[SCAN+rVV10] calcium molybdenum oxide CaMo2O4 [I4_1/amd]: E_f = -2.28 eV atom⁻¹
[MACE-MPA-0 (machine-learned potential)] rhodium manganese selenide RhMnSe4 [C2/m] (remark: doubtful: it includes the strain energy of another functional's geometry): E_f = -0.41 eV atom⁻¹
[HSE06 hybrid DFT] intermetallic Ag8Al3Ga3 [Pm], ordered, space group Pm, 67% unlike pairs (remark: doubtful: it includes the strain energy of another functional's geometry): E_f = -0.01 eV atom⁻¹
[HSE06 hybrid DFT] KIrTe2 [P-3m1]: E_f = -0.71 eV atom⁻¹
[PET-OMat-S (machine-learned potential)] intermetallic Mn6CoPtNi4 [Amm2]: E_f = -0.11 eV atom⁻¹
[PET-OMAD-S (machine-learned potential)] Mg3Zn3S4Se2 [P3m1]: E_f = -1.04 eV atom⁻¹
[r2SCAN meta-GGA] VMnFeMg [P-43m] (remark: doubtful): E_f = 0.03 eV atom⁻¹
[BEEF-vdW] MgCdO2 [Pmmn]: E_f = -1.88 eV atom⁻¹
[DFT (PBEsol)] Ag3Ga2AlSeS5 [P1]: E_f = -0.57 eV atom⁻¹
[r2SCAN meta-GGA] tantalum niobium gallium carbide TaNbGaC [Pm]: E_f = -0.62 eV atom⁻¹
[r2SCAN meta-GGA] Au2CoGeS4 [Pmn2_1], moments aligned ferromagnetically: E_f = -0.22 eV atom⁻¹
[MACE-MPA-0 (machine-learned potential)] lead tin zirconium oxide Pb2SnZr3O9 [P4/mmm]: E_f = -2.50 eV atom⁻¹
[WC] barium iridium zinc oxide Ba2IrZnO6 [Fm-3m]: E_f = -1.83 eV atom⁻¹
[MS-B86bl] Pd4GeSi [P4/mmm] (remark: doubtful: it includes the strain energy of another functional's geometry): E_f = -0.58 eV atom⁻¹
[r²SCAN-L] Ga5AlP4Sb2 [P3m1] (remark: doubtful: it includes the strain energy of another functional's geometry): E_f = -0.35 eV atom⁻¹
[vdW-DF-cx] magnesium cadmium sulfide MgCd3S4 [R3m] (remark: doubtful: it includes the strain energy of another functional's geometry): E_f = -0.91 eV atom⁻¹
[HSE06 hybrid DFT] Ca2ZrO2Se2 [I4/mmm]: E_f = -2.62 eV atom⁻¹
[r2SCAN meta-GGA] titanium cobalt iridium antimonide Ti4Co3IrSb4 [P-43m]: E_f = -0.73 eV atom⁻¹
[DFT (PBEsol)] intermetallic Fe6Co2MnNi [I4mm], ordered, space group I4mm, 71% unlike pairs: E_f = 0.04 eV atom⁻¹
[r²SCAN+rVV10] Sn2Ge3Se5 [R-3m]: E_f = -0.26 eV atom⁻¹
[HSE06 hybrid DFT] Cs2GeBr4 [I4/mmm]: E_f = -1.44 eV atom⁻¹
[r2SCAN meta-GGA] tungsten arsenide WAs2 [Cmc2_1]: E_f = -0.02 eV atom⁻¹
[DFT (PBEsol)] intermetallic Fe3GaZn2 [P4/mmm]: E_f = 0.03 eV atom⁻¹
[r2SCAN meta-GGA] Al4Co5 [I4/mmm]: E_f = -0.32 eV atom⁻¹
[DFT (PBEsol)] AgGaCl3Br [P1]: E_f = -0.91 eV atom⁻¹
[HSE06 hybrid DFT] tin telluride SnTe2 [I4/mcm]: E_f = -0.11 eV atom⁻¹
[rSCAN] Y2HfTaZn12 [P-6m2] (remark: doubtful: it includes the strain energy of another functional's geometry): E_f = -0.20 eV atom⁻¹
[DFT-LDA] C3S2 [Cmce] (remark: doubtful: it includes the strain energy of another functional's geometry): E_f = 0.74 eV atom⁻¹
[mBEEF] silver strontium oxide Ag2SrO2 [P-3m1]: E_f = -1.17 eV atom⁻¹
[TM] intermetallic HfTiRuFe [P4mm]: E_f = -0.54 eV atom⁻¹
[HSE06 hybrid DFT] intermetallic HfMn2Zn3 [P4/mmm] (remark: not the ground state): E_f = -0.11 eV atom⁻¹
[DFT (PBEsol)] Ga3Al3N4As2 [P3m1]: E_f = -0.54 eV atom⁻¹